Q: What does r2SCAN+U give for NiHf2O6 in P42/mnm?
A: The net moment is 0.00 μB per atom.

Q: What does r2SCAN+U+rVV10 give for NiTeO3 in Pnma?
A: The theoretical least direct gap is 2.92 eV.

Task: estimate the r2SCAN result for BiVO4 in C2/c.
Answer: shear modulus 34 GPa and Young's modulus 89 GPa

Q: What does r2SCAN give for Ge3WN6 in Pm?
A: The density is 6.52 g/cm³, the energy above competing phases is -7 meV/atom and the cohesive energy is 5.10 eV/atom.